{"compound": "tetragonal Ti4FeNi", "space_group": "P4/mmm", "system": "(101) face, 11.3 Å film", "method": "r2SCAN meta-GGA", "density of states within about 0.2 eV of the Fermi level [states/eV per atom]": 0.961}
{"compound": "trigonal Hf2TaS4Se2", "space_group": "P3m1", "system": "Ta-site Fe (FeTa), 1 in 4", "method": "HSE06 hybrid DFT", "density of states within about 0.4 eV of the Fermi level [states/eV per atom]": 0.142}
{"compound": "TiV2Ir", "space_group": "F-43m", "system": "Cr substituting for V (next to 4 Ti and 4 V), 1 in 16", "method": "DFT (PBEsol)", "substitution energy [eV]": 0.08}
{"compound": "trigonal ordered W0.5Mo0.5S1.5Se0.5", "space_group": "P-3m1", "system": "Se-site P (PSe), 1 in 6", "method": "r2SCAN+D3(BJ)", "substitution energy [eV]": 1.33}
{"compound": "triclinic RbSnCl2I", "space_group": "P-1", "system": "(110) face, 4.6 Å film", "method": "MACE-MPA-0 (machine-learned potential)", "surface energy [J/m2]": 0.06}
{"compound": "monoclinic ScNiGa4", "space_group": "P21/m", "system": "Ga-site Pb (PbGa) (2-fold site), 1 in 16", "method": "optB88-vdW", "density of states within about 0.4 eV of the Fermi level [states/eV per atom]": 0.339}
{"compound": "orthorhombic IrB (iridium monoboride)", "space_group": "Cmcm", "system": "(100) face, 8.1 Å film", "method": "r2SCAN meta-GGA", "mean distance to the nearest neighbour [Å]": 2.070, "distance between the film's outermost nuclei [Å]": 5.857, "shortest distance between two atoms [Å]": 2.051}
{"compound": "tetragonal ZrPt7Si2", "space_group": "I4/mmm", "system": "(100) face, 6.0 Å film", "method": "r2SCAN+rVV10", "remark": "doubtful: it includes the strain energy of another functional's geometry", "surface energy [J/m2]": 2.39}